Calculated properties

We ran harmonic transition-state theory on rev-vdW-DF2 on the reaction HCOOH* → CHOH* + O* on Mo(110) precovered with 2.3 (Cp) per nm² (1.75 nm² cell) (remark: this method missed its lab check on clean surfaces' barriers; the barrier may be too high, as the path starts above the reactants' lowest state; any barrier to entering the layer is left out) and found that its decadic logarithm of the reactive sticking coefficient at 300 °C in the absence of blocking by the layer is 0.0. We ran harmonic transition-state theory on optB88-vdW//rev-vdW-DF2 on the transfer of one hydrogen atom from CH₃CH(CH₃)OH* to the surface, leaving CH₃C(CH₃)OH*, on Ru(0001) initially covered with 1.9 EtCp groups/nm² (1.59 nm² of surface per periodic cell) (remark: the same calculation in rev-vdW-DF2 missed its lab check on clean surfaces' barriers; any barrier to entering the layer is left out; may be too fast, as any rise to the separated fragments isn't counted) and found that its decadic logarithm of the reactive sticking coefficient at 300 °C in the absence of blocking by the layer is -5.7.